With HISS, we obtain for a sheet of plumboselite (Pb3SeO5) (2 ML) a VBM depth below vacuum of 6.3 eV. With HISS, we obtain for Pd2AgZn6(10-10) surface (P-62m, No. 189) (19.2 Å thick) an electronic density of states near the Fermi level (within about 0.2 eV) of 0.237 states/eV per atom.